Computed values

## parallel bilayer of Bi2Se3 in AbCaB BcAbC stacking, atomic planes listed from the bottom, A/B/C for anions and a/b/c for cations
HSE06-D3(BJ) on r2SCAN+rVV10 geometries results
remark: not checked against measurements; sensitive to the layer spacing, which this method didn't relax
energy relative to AbCaB CaBcA stacking: 197.52 meV per unit cell